Computed values

At the r2SCAN meta-GGA level, Nd₅Mg₄₁ in I4/m, #87 shows a mean Bader charge (Nd) of 1.00 e and a mean Bader charge (Mg) of -0.05 e.
At the r2SCAN meta-GGA level, BaSr₃Ca₂Mo₂O₁₂ in R3m, #160 shows a mean Bader basin volume (Ba) of 22.8 Å³, a mean Bader basin volume (Sr) of 17.9 Å³, a mean Bader basin volume (Ca) of 10.4 Å³, a mean Bader basin volume (Mo) of 8.1 Å³ and a mean Bader basin volume (O) of 14.3 Å³.
At the r2SCAN+rVV10 level, N in P42/mnm shows a hole mass (in the ab plane) of 4.9 m_e and a hole mass (along c) of 33 m_e.
According to r2SCAN meta-GGA, Cs₄Zn₂PbSn in Amm2, #38 has a hole mass (along b) of 0.81 m_e, a hole mass (along a) of 1.7 m_e and a hole mass (along c) of 3.3 m_e.
At the r2SCAN meta-GGA level, hexagonal Pd₂Ge in P6̄2m, #189 shows a formation energy of -0.52 eV per atom.
At the HSE06 hybrid DFT level, Sc₃O₂F₅ in Pnma, #62 shows a calculated band gap of 6.80 eV.
According to r2SCAN+rVV10, Tl₃As₂Br₉ in Cm, #8 has an electron density of states mass of 0.37 m_e, an effective density of conduction states at 300 K of 5.6e+18 per cm³, a distance to the next conduction band of 0.71 eV, a hole mass of 1.2 m_e, a hole density of states mass of 2.6 m_e and an effective density of valence states at 300 K of 1e+20 per cm³.
According to r2SCAN meta-GGA, PuSe₂ in P4/nmm, #129 has a net magnetic moment of 1.66 μB per atom.